Calculated properties

binary-encounter-Bethe (BEB) theory on G0W0 levels//ωB97X-D3(BJ) gives gaseous CF3OO (name: trifluoromethylperoxyl radical) (remark: not checked against measurements) a σ_ion (total, electron impact, 15 eV) of 0.147 Å², a σ_ion (total, electron impact, 20 eV) of 0.868 Å², a σ_ion (total, electron impact, 30 eV) of 3.06 Å², a σ_ion (total, electron impact, 50 eV) of 5.76 Å², a σ_ion (total, electron impact, 70 eV) of 6.98 Å² and a σ_ion (total, electron impact, 100 eV) of 7.60 Å².